DFT results

| compound | case | theory | remark | result |
|---|---|---|---|---|
| freestanding ZrO2 membrane with (110) faces and 8 cation layers, derived from the cubic Fm-3m polymorph | 3 H2O(ads) per side per cell, cell area 36 Å² | one-shot HSE06 on r²SCAN+rVV10 orbitals and geometries | not checked against measurements; the film left that phase as it relaxed, and what it became depends on the search; some molecules are loosely bound and turn easily; sensitive to the arrangement of H; the k-mesh can miss a band edge | ionisation energy I (mean of top and bottom faces) 8.02 eV; electron affinity averaged over both surfaces 2.00 eV; calculated energy gap (counting any surface states) 6.02 eV |
| free-standing Hf0.5Zr0.5O2 slab (parent phase: antipolar orthorhombic Pbca, orientation: (010), cation layers: 6) | Miller indices referred to a 10.0 × 5.2 × 5.1 Å cell, alternating Hf and Zr planes, under +1.5% biaxial strain, clean surfaces | one-shot HSE06 on r²SCAN+rVV10 orbitals and geometries | this method missed its lab check; the k-mesh can miss a band edge | depth of the bulk valence band maximum below the higher of the two surface vacuum levels 9.67 eV; IE from the bulk valence band edge (lower-E_vac face) 9.63 eV |